Calculated properties

crystal	method	remark	bond dissociation enthalpy at 298 K [kJ/mol]	reaction entropy at 298 K and 1 bar [J/(mol K)]
gas-phase reaction WCl5(OtBu) → WCl5 + OtBu	PBE0-D3(BJ)	not checked against measurements; spin-orbit coupling is treated only roughly	274.4	188